formula & space group & system & theory & remark & formation energy [eV] \\
\hline
trigonal ordered Mg$_{0.5}$Zn$_{0.5}$O & P3m1, #156 & neutral Zn vacancy, referenced to the elemental phases, 36 atoms per supercell, biaxial ε$_{∥}$ = -4.5% in (0001) & PBEsol & - & 5.82 \\
tetragonal ZnSe (zinc(II) selenide) & I-4m2, #119 & neutral Zn vacancy, -1% biaxial (001) strain, 32-atom supercell, Se-rich conditions & PBE & - & 1.79 \\
rhombohedral ordered ZnS$_{0.5}$Se$_{0.5}$ & R3m, #160 & neutral Zn vacancy (next to 1 S and 3 Se), 28-site supercell, all Δμ = 0 relative to the elemental phases & PBE+D3(BJ) & doubtful: it includes the strain energy of another functional's geometry & 2.85 \\
monoclinic S$_{5}$Se$_{2}$Sn$_{4}$Te & Cm, #8 & neutral S vacancy (site 3 of 4), 24-site supercell, all Δμ = 0 relative to the elemental phases & PBE & - & 0.94 \\
MgZnSe2 & R3m & neutral Se vacancy (next to 3 Mg and 1 Zn), 28-atom cell, from the pure elements & r²SCAN & doubtful: it includes the strain energy of another functional's geometry & 4.00 \\
trigonal MoSeS (molybdenum sulfide selenide) & P-3m1, #164 & neutral Mo vacancy (next to 6 Se), 36-site supercell, all Δμ = 0 relative to the elemental phases & rev-vdW-DF2 & doubtful & 5.13 \\
triclinic S$_{3}$Se$_{5}$Sn$_{2}$Zr$_{2}$ & P1, #1 & neutral Sn vacancy (next to 1 S and 5 Se), 24-site supercell, all Δμ = 0 relative to the elemental phases & r²SCAN & doubtful: it includes the strain energy of another functional's geometry & 3.96 \\
trigonal MoS$_{2}$Se$_{6}$W$_{3}$ & P3m1, #156 & neutral Se vacancy (site 3 of 6), 36-site supercell, all Δμ = 0 relative to the elemental phases & PBE+D3(BJ) & - & 3.01 \\
zinc-blende AlP & F-43m & neutral Al interstitial, 32-atom cell, Al-rich & PBEsol & doubtful & 3.55 \\
trigonal C$_{6}$Ta$_{5}$Zr & P-3m1, #164 & neutral C self-interstitial, 36-site supercell, all Δμ = 0 relative to the elemental phases & PBEsol & doubtful: it includes the strain energy of another functional's geometry & 4.13 \\
MgZn3O4 & R3m & neutral Zn-on-Mg antisite, 32-atom cell, from the pure elements & PBE & - & 2.40 \\
tetragonal LiNSr & P4$_{2}$/mmc, #131 & neutral N vacancy, 24-site supercell, all Δμ = 0 relative to the elemental phases & PBE & - & 2.18 \\
WMoS4 & P-6m2 & neutral Mo vacancy, 24-atom cell, from the pure elements & MACE-MPA-0 (machine-learned potential) & doubtful: it includes the strain energy of another functional's geometry & 5.54 \\
rhombohedral O$_{6}$Pb$_{2}$SnTi & R3m, #160 & neutral Sn antisite on the Pb site (site 1 of 2), 30-site supercell, all Δμ = 0 relative to the elemental phases & SevenNet-l3i5 (machine-learned potential) & - & 0.39 \\
RhIrO4 & Cmmm & neutral O vacancy (next to 1 Ir and 2 Rh), 24-atom cell, from the pure elements & revPBE & doubtful: it includes the strain energy of another functional's geometry & 2.88 \\
trigonal Al$_{2}$C$_{4}$Ti$_{3}$W$_{3}$ & P-3m1, #164 & neutral W vacancy (3-fold site), 48-site supercell, all Δμ = 0 relative to the elemental phases & PBEsol & doubtful: it includes the strain energy of another functional's geometry & 2.67 \\
hexagonal NbS$_{4}$W & P-6m2, #187 & neutral W antisite on the Nb site, 24-site supercell, all Δμ = 0 relative to the elemental phases & optB88-vdW & doubtful: it includes the strain energy of another functional's geometry & 0.61 \\
cubic ordered Ge$_{0.125}$Sn$_{0.875}$ & P-43m, #215 & neutral Sn vacancy (next to 4 Sn), 32-atom host supercell, Sn-rich regime & PET-OMat-S (machine-learned potential) & - & 1.38 \\
Bi$_{3}$SbTe$_{6}$ & - & neutral Te antisite on the Bi site (site 1 of 3) in a sheet, 20-site supercell, all Δμ = 0 relative to the elemental phases & PBE & doubtful: it includes the strain energy of another functional's geometry & 1.22 \\
orthorhombic CTaTi & Imma, #74 & neutral Ta self-interstitial, 24-site supercell, all Δμ = 0 relative to the elemental phases & PBE+rVV10L & doubtful: it includes the strain energy of another functional's geometry & 8.94 \\
Ga2AlAs3 & P3m1 & neutral As vacancy (next to 4 Ga), 24-atom cell, from the pure elements & PET-OMat-S+D3(BJ) (machine-learned potential) & - & 2.99 \\
tetragonal CNNbZr & P4/mmm, #123 & neutral Nb vacancy, 32-site supercell, all Δμ = 0 relative to the elemental phases & optB88-vdW & - & 2.87 \\
In$_{2}$AlGaS$_{6}$ & R3, no. 146 & neutral Li interstitial, 30-atom cell, from the pure elements & PBE & doubtful: it includes the strain energy of another functional's geometry & -0.75 \\
trigonal CGe$_{2}$Si$_{3}$ & P3m1, #156 & neutral Cu interstitial defect, 36-site supercell, all Δμ = 0 relative to the elemental phases & AM05 & doubtful: it includes the strain energy of another functional's geometry & -0.61 \\
orthorhombic HfO$_{8}$SiSn$_{2}$ & Cmm2, #35 & neutral O vacancy (site 1 of 4), 24-site supercell, all Δμ = 0 relative to the elemental phases & PBE & - & 3.75 \\
Ti3CN2 & P-3m1 & neutral Ti vacancy (next to 6 N), 24-atom cell, from the pure elements & PBEsol & doubtful: it includes the strain energy of another functional's geometry & 4.81 \\
monoclinic C$_{5}$Ta$_{3}$Ti$_{2}$ & C2/m, #12 & neutral Ta vacancy (site 1 of 2), 30-site supercell, all Δμ = 0 relative to the elemental phases & optB88-vdW & doubtful: it includes the strain energy of another functional's geometry & 5.61 \\
AuGa2 & Fm-3m & neutral Ga-on-Au antisite, 24-atom cell, Ga-rich & PET-MAD-S 1.6 (machine-learned potential) & - & 0.15 \\
trigonal Ga$_{5}$InP$_{5}$Sb & P3m1, #156 & neutral Sb self-interstitial, 36-site supercell, all Δμ = 0 relative to the elemental phases & LDA & doubtful & 3.09 \\
WS$_{2}$ (tungsten disulphide) & - & neutral W vacancy in a sheet, biaxially strained in plane by +1.2%, supercell of 36 atoms, tungsten-rich & LDA & doubtful: it includes the strain energy of another functional's geometry & 7.05 \\
Sb2SeTe2 & P1 & neutral Te-on-Se antisite (3-fold site), 30-atom cell, from the pure elements & r2SCAN+D3(BJ) & doubtful: it includes the strain energy of another functional's geometry & 0.30 \\
orthorhombic ordered Mg$_{0.75}$Zn$_{0.25}$F$_{2}$ & Immm, #71 & neutral F vacancy (site 1 of 3), 36-site supercell, all Δμ = 0 relative to the elemental phases & PBE+D3 & doubtful: it includes the strain energy of another functional's geometry & 7.07 \\